HSE06 hybrid DFT predicts that monoclinic Ca3In2As4 in C2/m, No. 12 has a ΔHf of -0.9 eV per atom.
DFT (PBEsol) gives trigonal Pb2GeSi5 in P3m1, No. 156 a ΔHf of 0.3 eV per atom.
PET-OMAD-S (machine-learned potential) predicts that monoclinic Cs2Ag2Cd2Te3Se in C2, No. 5 has a ΔHf of -0.6 eV per atom.
DFT-LDA gives rhombohedral AgPbP in R3m, No. 160 a ΔHf of 0.4 eV per atom.
PET-OMAD-S (machine-learned potential) gives Zn4SnS3Se2 in Imm2 a ΔHf of -0.5 eV per atom.
HSE06 hybrid DFT predicts that trigonal LaSn2Ge2 in P-3m1, No. 164 has a ΔHf of -0.3 eV per atom.
PET-OMAD-S (machine-learned potential) gives tetragonal MgCdHg2S4 in I-42m, No. 121 a ΔHf of -0.6 eV per atom.
r2SCAN meta-GGA gives tetragonal CaMg3Rh4N4 in I-42m, No. 121 a ΔHf of -0.4 eV per atom.